Mg5Si2O8F2 (P21/c) by DFT (r2SCAN) => isochoric specific heat at 298 K 0.855 J/(g K)
indium trinitrate (In(NO3)3) (Cc) by DFT (r2SCAN) => isochoric specific heat at 298 K 0.656 J/(g K)
Cu2Mn3O8 (C2/m) by r2SCAN+U => isochoric specific heat at 298 K 0.557 J/(g K)
Zn2HgSe3 (Cc) by r2SCAN+rVV10 => isochoric specific heat at 298 K 0.252 J/(g K)
cupric metaphosphate (CuP2O6) (C2/c) by DFT (r2SCAN) => isochoric specific heat at 298 K 0.642 J/(g K)
TbTlTe2 (R-3m) by r2SCAN+rVV10 => isochoric specific heat at 298 K 0.159 J/(g K)
SnSr4S5 (I4) by r2SCAN+rVV10 => isochoric specific heat at 298 K 0.376 J/(g K)
VCr2S4 (C2/m) by DFT (r2SCAN) => isochoric specific heat at 298 K 0.540 J/(g K)
tetragonal dicopper sulfide by DFT (r2SCAN) => isochoric specific heat at 298 K 0.439 J/(g K)
TaBaF7 (Pa-3) by DFT (r2SCAN) => isochoric specific heat at 298 K 0.413 J/(g K)
ZnBa3ON2 (P4/mmm) by DFT (r2SCAN) => isochoric specific heat at 298 K 0.302 J/(g K)
Bi2SrBa2 (Cmc2_1) by r2SCAN+rVV10 => isochoric specific heat at 298 K 0.158 J/(g K)
Ac2(CN2)S2 (C2/m) by DFT (r2SCAN) => isochoric specific heat at 298 K 0.251 J/(g K)
CuAl2Cr3Se8 (R3m) by DFT (r2SCAN) => isochoric specific heat at 298 K 0.356 J/(g K)
sarcopside-type trinickel bis(orthophosphate) by r2SCAN+U => isochoric specific heat at 298 K 0.591 J/(g K)
diyttrium tritelluride (Y2Te3) (Fddd) by r2SCAN+rVV10 => isochoric specific heat at 298 K 0.216 J/(g K)
chalcopyrite NaPN2 (I-42d) by DFT (r2SCAN) => isochoric specific heat at 298 K 0.768 J/(g K)
NbTaO5 (Cc) by DFT (r2SCAN) => isochoric specific heat at 298 K 0.370 J/(g K)
SmCrO4 (I4122) by r2SCAN+U => isochoric specific heat at 298 K 0.424 J/(g K)
ditantalum pentoxide (Ta2O5) (C2/m) by DFT (r2SCAN) => isochoric specific heat at 298 K 0.299 J/(g K)
InGdBa2Se5 (Cmc2_1) by r2SCAN+rVV10 => isochoric specific heat at 298 K 0.231 J/(g K)
CuTh2P3O12 (C2/c) by DFT (r2SCAN) => isochoric specific heat at 298 K 0.373 J/(g K)
V2SnSrO8 (C2/c) by DFT (r2SCAN) => isochoric specific heat at 298 K 0.503 J/(g K)
RhSrF6 (P-1) by DFT (r2SCAN) => isochoric specific heat at 298 K 0.544 J/(g K)
InLiGeO4 (Pnma) by DFT (r2SCAN) => isochoric specific heat at 298 K 0.509 J/(g K)
SnBeAsP (Cc) by DFT (r2SCAN) => isochoric specific heat at 298 K 0.361 J/(g K)
SnCa6O8 (Fm-3m) by DFT (r2SCAN) => isochoric specific heat at 298 K 0.629 J/(g K)
Tb2BaS4 (Pnma) by r2SCAN+rVV10 => isochoric specific heat at 298 K 0.280 J/(g K)
InAsS4 (I-4) by r2SCAN+rVV10 => isochoric specific heat at 298 K 0.420 J/(g K)
PbC4NH5S2 (P-1) by r2SCAN+rVV10 => isochoric specific heat at 298 K 0.444 J/(g K)
PdCaTeO6 (P-31c) by DFT (r2SCAN) => isochoric specific heat at 298 K 0.441 J/(g K)
ScKSeS (R3m) by DFT (r2SCAN) => isochoric specific heat at 298 K 0.480 J/(g K)